r2SCAN+SOC predicts that negative charge carriers (e⁻) in trigonal intermetallic Li3YBi2 (space group P-3m1) (remark: The undoped crystal's own electrons and holes change the coefficient by 10 μV/K or more up to 10²¹ per cm³ at 300 K, up to 10²¹ at 600 K and up to 10²¹ at 900 K, and the second set's often at heavier doping and lower temperature too. Those values hang on the overlap, and on giving electrons and holes the same relaxation time. r2SCAN can close a real gap. HSE06 gives these bands no gap) has a thermopower at 900 K for a doping level of 1e+18 cm⁻³ of -24 uV/K, a thermopower at 900 K for a doping level of 1e+19 cm⁻³ of -26 uV/K, a thermopower at 900 K for a doping level of 1e+20 cm⁻³ of -41 uV/K and a thermopower at 900 K for a doping level of 1e+21 cm⁻³ of -87 uV/K.
r2SCAN+SOC predicts that negative charge carriers (e⁻) in rhombohedral ScIn(BO3)2 (space group R-3) has a thermopower at 900 K for a doping level of 1e+18 cm⁻³ of -771 uV/K, a thermopower at 900 K for a doping level of 1e+19 cm⁻³ of -573 uV/K, a thermopower at 900 K for a doping level of 1e+20 cm⁻³ of -380 uV/K and a thermopower at 900 K for a doping level of 1e+21 cm⁻³ of -209 uV/K.
r2SCAN+U+SOC predicts that negative charge carriers (e⁻) in cubic rubidium hexafluoronickelate(IV) (space group Fm-3m) (remark: The electrons are so heavy that they may hop rather than move in bands, which the calculation assumes) has a thermopower at 900 K for a doping level of 1e+18 cm⁻³ of -832 uV/K, a thermopower at 900 K for a doping level of 1e+19 cm⁻³ of -634 uV/K, a thermopower at 900 K for a doping level of 1e+20 cm⁻³ of -436 uV/K and a thermopower at 900 K for a doping level of 1e+21 cm⁻³ of -236 uV/K.
HSE06+SOC predicts that electrons in RbAgF3 (space group I4/mcm) has a thermopower at 900 K for a doping level of 1e+18 cm⁻³ of -5 uV/K, a thermopower at 900 K for a doping level of 1e+19 cm⁻³ of -5 uV/K, a thermopower at 900 K for a doping level of 1e+20 cm⁻³ of -6 uV/K and a thermopower at 900 K for a doping level of 1e+21 cm⁻³ of -4 uV/K.
r2SCAN+SOC predicts that electrons in YPt2B (space group P6222) (remark: The undoped crystal's own electrons and holes change the coefficient by 10 μV/K or more up to 10²⁰ per cm³ at 300 K, up to 10²¹ at 600 K and up to 10²¹ at 900 K, and the second set's often at heavier doping and lower temperature too. Those values hang on the overlap, and on giving electrons and holes the same relaxation time. r2SCAN can close a real gap. HSE06 gives these bands no gap) has a thermopower at 900 K for a doping level of 1e+18 cm⁻³ of -30 uV/K, a thermopower at 900 K for a doping level of 1e+19 cm⁻³ of -30 uV/K, a thermopower at 900 K for a doping level of 1e+20 cm⁻³ of -34 uV/K and a thermopower at 900 K for a doping level of 1e+21 cm⁻³ of -59 uV/K.
r2SCAN+SOC predicts that holes in CdC2O4·3H2O (space group P-1) (remark: The holes are so heavy that they may hop rather than move in bands, which the calculation assumes) has a thermopower at 900 K for a doping level of 1e+18 cm⁻³ of 836 uV/K, a thermopower at 900 K for a doping level of 1e+19 cm⁻³ of 638 uV/K, a thermopower at 900 K for a doping level of 1e+20 cm⁻³ of 439 uV/K and a thermopower at 900 K for a doping level of 1e+21 cm⁻³ of 241 uV/K.
r2SCAN+SOC gives electrons in CdC5ONH5Cl2 (space group C2/c) a thermopower at 900 K for a doping level of 1e+18 cm⁻³ of -751 uV/K, a thermopower at 900 K for a doping level of 1e+19 cm⁻³ of -552 uV/K, a thermopower at 900 K for a doping level of 1e+20 cm⁻³ of -353 uV/K and a thermopower at 900 K for a doping level of 1e+21 cm⁻³ of -145 uV/K.
HSE06+SOC gives negative charge carriers (e⁻) in tetragonal InAsS4 (space group I-4) a thermopower at 900 K for a doping level of 1e+18 cm⁻³ of -624 uV/K, a thermopower at 900 K for a doping level of 1e+19 cm⁻³ of -426 uV/K, a thermopower at 900 K for a doping level of 1e+20 cm⁻³ of -238 uV/K and a thermopower at 900 K for a doping level of 1e+21 cm⁻³ of -107 uV/K.
HSE06+SOC predicts that hole-type charge carriers in monoclinic rubidium aluminum oxide Rb3AlO3 (space group C2/m) (remark: The holes are so heavy that they may hop rather than move in bands, which the calculation assumes) has a thermopower at 900 K for a doping level of 1e+18 cm⁻³ of 848 uV/K, a thermopower at 900 K for a doping level of 1e+19 cm⁻³ of 649 uV/K, a thermopower at 900 K for a doping level of 1e+20 cm⁻³ of 451 uV/K and a thermopower at 900 K for a doping level of 1e+21 cm⁻³ of 254 uV/K.
r2SCAN+SOC gives hole-type charge carriers in orthorhombic calcium tin oxide Ca3Sn2O7 (space group Cmc21) (remark: The holes are so heavy that they may hop rather than move in bands, which the calculation assumes) a thermopower at 900 K for a doping level of 1e+18 cm⁻³ of 891 uV/K, a thermopower at 900 K for a doping level of 1e+19 cm⁻³ of 692 uV/K, a thermopower at 900 K for a doping level of 1e+20 cm⁻³ of 494 uV/K and a thermopower at 900 K for a doping level of 1e+21 cm⁻³ of 296 uV/K.
HSE06+SOC gives negative charge carriers (e⁻) in orthorhombic ordered BaSe0.2S0.8 (space group Immm) a thermopower at 900 K for a doping level of 1e+18 cm⁻³ of -642 uV/K, a thermopower at 900 K for a doping level of 1e+19 cm⁻³ of -444 uV/K, a thermopower at 900 K for a doping level of 1e+20 cm⁻³ of -251 uV/K and a thermopower at 900 K for a doping level of 1e+21 cm⁻³ of -92 uV/K.
HSE06+SOC predicts that hole-type charge carriers in sulvanite Cu3NbTe4 (space group P-43m) has a thermopower at 900 K for a doping level of 1e+18 cm⁻³ of 614 uV/K, a thermopower at 900 K for a doping level of 1e+19 cm⁻³ of 418 uV/K, a thermopower at 900 K for a doping level of 1e+20 cm⁻³ of 231 uV/K and a thermopower at 900 K for a doping level of 1e+21 cm⁻³ of 95 uV/K.
HSE06+SOC gives negative charge carriers (e⁻) in rhombohedral potassium metathioborate (space group R-3c) a thermopower at 900 K for a doping level of 1e+18 cm⁻³ of -777 uV/K, a thermopower at 900 K for a doping level of 1e+19 cm⁻³ of -578 uV/K, a thermopower at 900 K for a doping level of 1e+20 cm⁻³ of -380 uV/K and a thermopower at 900 K for a doping level of 1e+21 cm⁻³ of -176 uV/K.
HSE06+SOC predicts that holes in LiLa4AuO8 (space group Cmmm) (remark: The holes are so heavy that they may hop rather than move in bands, which the calculation assumes) has a thermopower at 900 K for a doping level of 1e+18 cm⁻³ of 846 uV/K, a thermopower at 900 K for a doping level of 1e+19 cm⁻³ of 647 uV/K, a thermopower at 900 K for a doping level of 1e+20 cm⁻³ of 449 uV/K and a thermopower at 900 K for a doping level of 1e+21 cm⁻³ of 251 uV/K.
r2SCAN+SOC gives hole-type charge carriers in rhombohedral CuGaTeSe (space group R3m) (remark: The undoped crystal's own electrons and holes change the coefficient by 10 μV/K or more up to 10²⁰ per cm³ at 300 K, up to 10²¹ at 600 K and up to 10²¹ at 900 K, and the second set's often at heavier doping and lower temperature too. Those values, of which some even have their sign reversed, hang on the overlap, and on giving electrons and holes the same relaxation time. r2SCAN can close a real gap. HSE06 gives these bands no gap) a thermopower at 900 K for a doping level of 1e+18 cm⁻³ of -61 uV/K, a thermopower at 900 K for a doping level of 1e+19 cm⁻³ of -60 uV/K, a thermopower at 900 K for a doping level of 1e+20 cm⁻³ of -56 uV/K and a thermopower at 900 K for a doping level of 1e+21 cm⁻³ of 7 uV/K.
r2SCAN+SOC predicts that negative charge carriers (e⁻) in monoclinic Cu2ZrSeS2 (space group C2/m) (remark: The undoped crystal's own electrons and holes change the coefficient by 10 μV/K or more up to 10¹⁸ per cm³ at 600 K and up to 10¹⁹ at 900 K, and the second set's often at heavier doping and lower temperature too. Those values hang on the gap, and on giving electrons and holes the same relaxation time. r2SCAN usually makes a gap too narrow. HSE06 gives these bands a gap of 1.23 eV) has a thermopower at 900 K for a doping level of 1e+18 cm⁻³ of -170 uV/K, a thermopower at 900 K for a doping level of 1e+19 cm⁻³ of -400 uV/K, a thermopower at 900 K for a doping level of 1e+20 cm⁻³ of -250 uV/K and a thermopower at 900 K for a doping level of 1e+21 cm⁻³ of -65 uV/K.